DFT-r2SCAN gives tetragonal RhMoTa₂ (P4/mmm) (remark: doubtful: differences from other cells or methods may come from unequal k-meshes, smearings or other settings; without LO-TO splitting) a highest zone-center phonon frequency of 248 cm⁻¹.

Hartree-Fock predicts that RbCdP (P4/nmm) (on the lattice of RbZnP) has a calculated smallest direct gap of 6.937 eV.

DFT-PBEsol gives NbNi4Ga (C2/m) (+2% biaxial strain in the (010) plane, other dimensions held) a lowest optical phonon at the zone centre (negative if imaginary) of 104.0 cm⁻¹.

DFT-r2SCAN predicts that tetragonal NbAlO₄ (I4̄m2) (-2% (001) biaxial strain) has a volume of 11 Å³ per atom.